Computed values

According to r²SCAN, YS₃H₃ (P6₃/m, #176) has an energy separation ΔE to the next valence band of 0.70 eV. According to r2SCAN+rVV10, C₈H₁₀N₄ (P2₁/c, #14) has an energy separation ΔE to the next valence band of 0.00 eV. According to r²SCAN, Zr₂CuLaN₄ (Cmcm, #63) has an energy separation ΔE to the next valence band of 0.00 eV. At the r²SCAN level, RbLi2H3 (I4/mmm) shows an energy separation ΔE to the next valence band of 1.96 eV. According to r2SCAN+rVV10, LiCs₅As₂ (P6₃/mmc, #194) has an energy separation ΔE to the next valence band of 0.00 eV. According to r2SCAN+rVV10, LiClO₄·3H₂O (P6₃mc, #186) has an energy separation ΔE to the next valence band of 0.00 eV. At the r2SCAN+rVV10 level, Rb3KAu2Bi2 (Pm) shows an energy separation ΔE to the next valence band of 0.39 eV. According to r2SCAN+rVV10, BaN₂Br₂ (P-3m1, #164) has an energy separation ΔE to the next valence band of 0.12 eV.